Crystal	Symmetry	Case	Functional	V/N [Å^3/atom]
Ta2VIr3Rh3Zn3	No. 44	-	HSE	14.2
wolframite-type ScNbO4	P2/c	+3% biaxial strain in the (001) plane	GGA-PBEsol	11.9
zirconium diselenide	No. 61	-	r²SCAN	23.2
Ag2CdGeTe2Se2	No. 5	-	HSE	29.4